{"compound": "CaSrSi2F12", "space_group": "P2", "method": "r²SCAN", "V/N [Å³/atom]": 11.8}
{"compound": "VNbSrNaO6", "space_group": "P21", "method": "r²SCAN", "bulk modulus [GPa]": 146}
{"compound": "GaLiO2 (110) surface", "space_group": "I-42d", "method": "r²SCAN+rVV10", "ionization energy [eV]": 6.53}
{"compound": "BiMg3Li2SbTe", "space_group": "P3m1", "method": "r²SCAN+rVV10", "V/N [Å³/atom]": 27.1}
{"compound": "ScZr8Co9Ni3Sn9", "space_group": "P31m", "method": "r²SCAN+DMFT at 600 K with a fixed double counting, paramagnetic", "gap in the paramagnetic DMFT spectral function [eV]": 0.0, "highest DMFT-calculated instantaneous local moment along the quantization axis [μ_B]": 1.46, "largest screened local moment along one axis from paramagnetic DMFT [μ_B]": 0.59}
{"compound": "Cr4Co11H15", "space_group": "I4/m", "system": "double counting: fixed, bands: pbesol, kelvin: 600", "method": "PBEsol+DMFT at 600 K with a fixed double counting, paramagnetic", "gap in the paramagnetic DMFT spectral function [eV]": 0.0, "DMFT mass renormalization": 1.89, "Sommerfeld constant per formula unit calculated within DMFT [mJ/(mol K²)]": 144.6, "largest screened local moment along one axis from paramagnetic DMFT [μ_B]": 1.06, "highest DMFT-calculated instantaneous local moment along the quantization axis [μ_B]": 2.31}
{"compound": "TiCoPd2", "space_group": "P4/mmm", "system": "(111) surface", "method": "GGA-PBEsol", "surface energy σ [J/m2]": 2.17}
{"compound": "Ru2InSb5", "space_group": "Pmn21", "method": "r²SCAN+rVV10", "V/N [Å³/atom]": 23.4}
{"compound": "IrZr3Sc3Sb2", "space_group": "P-62m", "method": "GGA-PBEsol", "formation energy per atom [eV per atom]": -0.74}
{"compound": "MnBaAs", "space_group": "P4/nmm", "method": "r²SCAN", "volumetric mass density [g/cc]": 4.92, "energy relative to the most stable decomposition products [meV atom⁻¹]": 118, "cohesion energy [eV per atom]": 3.58, "N(E_F) [per eV per atom]": 0.30}
{"compound": "AlMnO3", "space_group": "Pnma", "method": "r²SCAN", "shear modulus G [GPa]": 102, "modulus of elasticity [GPa]": 263}
{"compound": "BaPb2", "space_group": "P-3m1", "method": "r²SCAN+rVV10", "volumetric mass density [g/cc]": 8.23, "energy relative to the most stable decomposition products [meV atom⁻¹]": -20, "cohesion energy [eV per atom]": 3.45, "N(E_F) [per eV per atom]": 0.02}
{"compound": "AuN3O9", "space_group": "Fmm2", "system": "non-spin-polarized", "method": "r²SCAN+rVV10", "V/N [Å³/atom]": 15.0}
{"compound": "Al2LiO3F", "space_group": "R-3m", "method": "r²SCAN", "volumetric mass density [g/cc]": 3.30, "cohesion energy [eV per atom]": 5.74}
{"compound": "HfNi2O5", "space_group": "Cmcm", "method": "r²SCAN+U", "total magnetic moment per atom [μ_B/atom]": 0.25}
{"compound": "Sn4Fe3V3", "space_group": "P1", "method": "r²SCAN", "volumetric mass density [g/cc]": 7.56, "energy relative to the most stable decomposition products [meV atom⁻¹]": 93, "cohesion energy [eV per atom]": 4.11, "N(E_F) [per eV per atom]": 0.54}
{"compound": "Al2N", "space_group": "Pc", "method": "r²SCAN", "volumetric mass density [g/cc]": 3.01, "energy relative to the most stable decomposition products [meV atom⁻¹]": 49, "cohesion energy [eV per atom]": 5.03, "N(E_F) [per eV per atom]": 0.13}
{"compound": "LiInTe2", "space_group": "P-4m2", "experimental value": "LiInTe2 (tetragonal, I-42d): density 4.87 g/cm³", "method": "r²SCAN+rVV10", "volumetric mass density [g/cc]": 4.83, "energy relative to the most stable decomposition products [meV atom⁻¹]": 7, "cohesion energy [eV per atom]": 3.06}
{"compound": "AlNi6Ca2O14", "space_group": "P21/m", "method": "r²SCAN", "volumetric mass density [g/cc]": 4.26, "energy relative to the most stable decomposition products [meV atom⁻¹]": 64, "cohesion energy [eV per atom]": 4.90, "N(E_F) [per eV per atom]": 0.18}
{"compound": "RbTlI2Br2", "space_group": "Ama2", "method": "HSE", "V/N [Å³/atom]": 50.3}
{"compound": "Ca3O2", "space_group": "P21/m", "method": "r²SCAN", "volumetric mass density [g/cc]": 2.66, "cohesion energy [eV per atom]": 4.92, "N(E_F) [per eV per atom]": 0.22}
{"compound": "C26H22O2N6S16 (011) surface", "space_group": "P-1", "method": "r²SCAN+rVV10", "surface energy σ [J/m2]": 0.15}
{"compound": "Co3Mn2", "space_group": "R-3m", "method": "r²SCAN", "total magnetic moment per atom [μ_B/atom]": 2.50}
{"compound": "Mg2BO4H", "space_group": "Pna21", "method": "r²SCAN+rVV10", "total magnetic moment per atom [μ_B/atom]": 0.00}